DFT results

1. Sc2IrPdGa4 (Amm2), 193Ir Mössbauer spectrum: r2SCAN Ir Mössbauer shift δ (w.r.t. Ir metal) 0.34 mm/s
2. tetragonal Sr2Rh3IrGe4 (P-4m2), iridium-193 Mössbauer spectra: r2SCAN Ir Mössbauer shift δ (w.r.t. Ir metal) -0.51 mm/s
3. orthorhombic MgTaIr2 (Pmmm), iridium-193 Mössbauer spectra: r2SCAN Ir Mössbauer shift δ (w.r.t. Ir metal) 0.72 mm/s
4. NaIrH2Cl8 (C2/m), 193Ir Mössbauer spectrum: r2SCAN+rVV10 Ir Mössbauer shift δ (w.r.t. Ir metal) -0.31 mm/s
5. tetragonal MgTiIrIn (P4mm), iridium-193 Mössbauer spectra: r2SCAN Ir Mössbauer shift δ (w.r.t. Ir metal) 1.03 mm/s
6. Sc2RhIr (Fm-3m), 193Ir Mössbauer spectrum: r2SCAN Ir Mössbauer shift δ (w.r.t. Ir metal) 1.51 mm/s, electric quadrupole splitting at the iridium nucleus 0.00 mm/s
7. tetragonal CaIrSn (P4/nmm), iridium-193 Mössbauer spectra: r2SCAN Ir Mössbauer shift δ (w.r.t. Ir metal) -0.63 mm/s
8. monoclinic Sc4RhIr (C2/c), iridium-193 Mössbauer spectra: r2SCAN Ir Mössbauer shift δ (w.r.t. Ir metal) 2.77 mm/s
9. monoclinic Fe4NiIr (P21/m), iridium-193 Mössbauer spectra: r2SCAN Ir Mössbauer shift δ (w.r.t. Ir metal) 0.46 mm/s
10. orthorhombic Ni3Ir2Cu (Fddd), iridium-193 Mössbauer spectra: r2SCAN Ir Mössbauer shift δ (w.r.t. Ir metal) 0.82 mm/s
11. cubic NaCaIrH6 (F-43m), iridium-193 Mössbauer spectra: r2SCAN Ir Mössbauer shift δ (w.r.t. Ir metal) 0.50 mm/s, electric quadrupole splitting at the iridium nucleus 0.00 mm/s
12. tetragonal CrMn2Ir (P4/mmm), iridium-193 Mössbauer spectra: r2SCAN Ir Mössbauer shift δ (w.r.t. Ir metal) 0.61 mm/s